According to DFT-HSE06, the point defect Ti_Si in beta-silicon nitride (charge-state-specific ground-state geometry) (remark: not checked against measurements) has a (0/-) charge transition level above the VBM of 3.60 eV, a ∂(ε(0/-1) − E_VBM)/∂P of 17 meV/GPa and a pressure coefficient of the energy separation from the (0/-1) level up to the CBM of -4 meV/GPa.